Formula, Symmetry, Case, Method, Remark, Result
AlFe2Hf2, Cmmm, -, DFT-r2SCAN, -, Curie point 796 K; magnetic transition temperature from mean-field theory (MFT) 1330 K; Curie–Weiss temperature 1330 K; bandwidth of the spin-wave dispersion 828 meV; quadratic spin-wave dispersion coefficient 446 meV Å²; exchange constant A 7.0 pJ/m
Au3BaSi, R3m, -, DFT-r2SCAN, -, electric field gradient Vzz at Au -35.6 ×10²¹ V/m²; η of the EFG at Au 0.35
AlMn2Zr3, P4/mmm, -, r2SCAN+SOC, -, Mn orbital moment for magnetization along the c axis -0.003 μ_B; Mn orbital moment for magnetization along the a axis 0.002 μ_B
Na5Hf2F13, C2/m, "Na on Hf's site, in the growth that favours it most", r2SCAN with HSE06 band edges, -, ΔEf(q = 0) with the Fermi energy at the VBM 4.20 eV; ΔEf(q = -2) with the Fermi energy at the VBM 10.20 eV; ΔEf(q = -3) with the Fermi energy at the VBM 14.40 eV
AuCo2Y3, P4/mmm, -, DFT-r2SCAN, -, magnitude of CQ(Au) 270 MHz; highest Au NQR frequency 135 MHz
Pd4Pt5, Immm, -, r2SCAN+SOC, -, magnetocrystalline anisotropy K 0.90 MJ/m³; anisotropy energy E_ani 0.085 meV per magnetic atom; anisotropy field 9.0 T; hardness parameter κ 4.22; theoretical maximum energy product 13 kJ/m³
PtPd5, Cmmm, -, r2SCAN+SOC, -, Pt orbital moment for magnetization along the a axis 0.222 μ_B; orbital magnetic moment of platinum with spins along the b axis 0.185 μ_B
CaAl0.5Cr1.5O4, Pnma, configurationally random alloy, r2SCAN+U, -, net spin magnetization 0.00 μB/atom
InAuZrMg, Pmmm, -, DFT-r2SCAN, -, electric field gradient Vzz at Au 13.4 ×10²¹ V/m²; η of the EFG at Au 0.65; magnitude of CQ(Au) 177 MHz; highest Au NQR frequency 94.8 MHz
Mg0.625Ni0.375TiO3, R-3, configurationally random alloy, r2SCAN+U, -, net spin magnetization 0.00 μB/atom
Ba2IrPt3Ge4, P-4m2, 193Ir Mössbauer spectrum, DFT-r2SCAN, -, iridium quadrupole splitting Δ -0.32 mm/s
Cd2HgO3, R-3m, "F_O defect, 3b (0, 0, 0.5), μi set by the competing phases the host would decompose into", r2SCAN with HSE06 band edges, further charges may be stable, ΔEf(q = 0) with the Fermi energy at the VBM -0.01 eV